Calculated properties

compound  symmetry  system  theory  remark  highest zone-center phonon [cm-1]
trigonal Ba3SrNb2O9  P-3m1, #164  -  DFT (PBEsol)  without LO-TO splitting  820
rhombohedral NaRuF6  R-3, #148  biaxially strained by +0.5% in the (0001) plane  hybrid DFT (HSE06)  doubtful: it relaxed to a cell whose proportions differ from the given one's by over 8%; without LO-TO splitting  688
cubic Rh3Ir  Pm-3m, #221  +3% [001] uniaxial strain  DFT (r2SCAN)  without LO-TO splitting  224
trigonal CaMn2Bi2  P-3m1, #164  -  DFT (PBEsol)  not the ground state; without LO-TO splitting  183